DFT results

formula, symmetry, case, functional, result
MgCdZnTe3, P3m1, "(11-20)-oriented surface, 9.1 Å thick film", DFT-PBE, electron affinity 3.69 eV
HfPtSi, Pnma, "point defect V_Hf^{0}, 24-atom supercell, elemental reference states", PET-MAD-S 1.6 (machine-learned potential), formation energy 3.49 eV